Calculated properties

compound  space group  theory  elongation of the equilibrium shape  flatness of the equilibrium shape  share of the equilibrium shape on its main form of face [%]  mean surface energy of the equilibrium shape [J/m²]  formation energy of a 5 nm particle [eV per atom]  sphericity of the equilibrium shape
Nb2MnTe6  C2/m  r2SCAN+rVV10  1.02  2.36  47  0.41  -0.378  0.81